Calculated properties

Ba₂BiNbO₆ (barium bismuth niobium oxide) (space group No. 148), -2% biaxial strain in the (0001) plane
functional: GGA-PBEsol
average volume per atom: 15.2 Å3/atom

BeTe (beryllium telluride) (space group No. 166)
functional: PBEsol+D3(BJ)
calculated E_g: 2.51 eV
lab value: BeTe (F-43m): band gap 2.8 eV

SbOBr (space group No. 129)
functional: HSEsol
average volume per atom: 19.9 Å3/atom

β-GaS, +1% uniaxial strain along [11-20]
functional: HSE06+D3
calculated E_g: 2.46 eV
lab value: unstrained GaS (P63/mmc): band gap 2.5 eV

Pb₃SnSe₄ (lead tin selenide) (space group No. 166), -3% biaxial strain in the (0001) plane, other dimensions held
functional: r²SCAN
mean nearest-neighbor separation: 2.999 Å
shortest center-to-vertex distance in the Sn coordination polyhedron: 2.959 Å
distance from tin to the furthest atom in its first coordination sphere: 2.959 Å

L12 AlCu3 (space group Pm-3m), at 3 GPa
functional: GGA-PBEsol
average volume per atom: 11.8 Å3/atom

BaPdAgSnGe (space group No. 44)
functional: r²SCAN
remark: without LO-TO splitting
highest Γ-point phonon frequency: 181 cm⁻¹

ScGaAl₂N₄ (scandium gallium aluminum nitride) (space group No. 65), +0.75% uniaxial strain along [100]
functional: HSE06
calculated E_g (direct): 3.567 eV
strain energy: 0.661 meV atom⁻¹
uniaxial normal stress (compression negative): 2.997 GPa

Ga₃Al₃As₄Sb₂ (space group No. 8)
functional: MS2
remark: doubtful: it includes the strain energy of another functional's geometry
enthalpy of formation: -0.33 eV atom⁻¹

Hf8Rh2AgAu (space group I4/mmm), -1% biaxial strain in the (110) plane
functional: GGA-PBEsol
average volume per atom: 18.9 Å3/atom

BeCd₂O₃ (beryllium cadmium oxide) (space group No. 44)
functional: GGA-PBEsol
remark: without LO-TO splitting
highest Γ-point phonon frequency: 750 cm⁻¹

K₂TeI₄ (space group No. 139)
functional: GGA-PBEsol
average volume per atom: 42.9 Å3/atom